First-principles data

- H2MgHgO2F2 (space group Pm): SCAN (remark: doubtful: it includes the strain energy of another functional's geometry) energy of mixing from HMgOF and HHgOF in the Pmn21 structure 13.22 meV/atom